Computed values

PBEsol predicts that gallium on the germanium site (Ga<sub>Ge</sub>) (site 3 of 4) in trigonal GeSi<sub>2</sub> (P3m1) (Ga doping level: 6.25%) has a theoretical ε(lowest unoccupied) − ε(highest occupied) of 0.000 eV. PBE+D3(BJ) predicts that a sheet of Fe4SeTe3 (Amm2) (1 layer) has an E<sub>f</sub> of 0.01 eV atom⁻¹. r2SCAN predicts that Nb substituting for Ti in Ta2TiC3 (I4/mmm) (1 in 5) has a DOS within ~0.4 eV of E<sub>F</sub> of 0.290 states/eV per atom. HSE06@PBE gives the (010) surface of Sn2Ge4Se3Te3 (Cm) (12.5 Å film) a theoretical minimum direct energy gap of 0.933 eV. PET-OMAD-S (machine-learned potential) gives rhombohedral MgZn<sub>3</sub>S<sub>3</sub>Se (11-20) (R3m) (film 3.9 angstroms in thickness) a surface energy σ of 0.39 J m⁻². r2SCAN gives hexagonal ZrWC<sub>2</sub> (11-20) (P-6m2) (film 4.6 angstroms in thickness) (remark: doubtful: it includes the strain energy of another functional's geometry) a surface energy σ of 2.65 J m⁻². PBEsol gives a (0001)-oriented surface of rhombohedral Bi<sub>2</sub>O<sub>3</sub> (bismuth oxide) (R-3c) (film 4.6 angstroms in thickness) a surface energy σ of 0.55 J m⁻². PBE0@PBE predicts that orthorhombic SrCaH<sub>4</sub> (100) (Pmn2<sub>1</sub>) (film 9.3 angstroms in thickness) has a theoretical energy band gap of 4.80 eV.